Crystal & Case & Method & Mean Si–Si distance (defect Si to 4 neighbours, 64-site cell, 1 k-point) [Å] \\
\hline
Si & native Si interstitial, +2 charge state, Td symmetry & RPBE at r2SCAN's lattice & 2.467 \\